Computed values

BeCdO2 (space group P-4m2) by r²SCAN+D3(BJ) -> volume 10.6 Å³/atom
PtSi2 (space group Fm-3m) by optB86b-vdW (remark: without LO-TO splitting) -> top optical phonon 295 cm-1